Calculated properties

Task: estimate the r2SCAN result for Sc4SeS5 (space group No. 8).
Answer: volume 22 Å³/atom

Task: estimate the HISS result for CaCd3O4 (space group No. 65).
Answer: calculated band gap by HISS 2.46 eV and calculated excess of the least direct gap over the band gap by HISS 0.00 eV

Task: estimate the HSE06 result for RbCuZrTe3 (space group No. 63).
Answer: calculated least direct gap 0.19 eV

Task: estimate the r2SCAN+rVV10 result for TbAgGa2 (space group No. 62).
Answer: density 8.94 g/cm³, energy above competing phases 11 meV/atom and states at Fermi level 0.09 per eV per atom

Q: What does HSE06 give for Tl2Ti4(AsO4)(PO4)5 (space group No. 5)?
A: The volume is 13 Å³/atom.

Q: What does r2SCAN give for Ba2HfTiO6 (space group No. 225)?
A: The net magnetic moment is 0.0 μB/atom.

Q: What does RPA, on RPBE's structures give for the (10-10) surface plane of Zr10Ga3Sb3 (space group No. 189)?
A: The adsorption energy of CO in the RPA is -2.05 eV.

Task: estimate the the study of a defect (r2SCAN, against HSE06's band edges) result for the point defect Al_i in CaMgTi2O6 (space group No. 146).
Answer: defect's formation energy in mid-gap, under the growth that favours it -2.34 eV and interstitial's formation energy in mid-gap, from its element -3.79 eV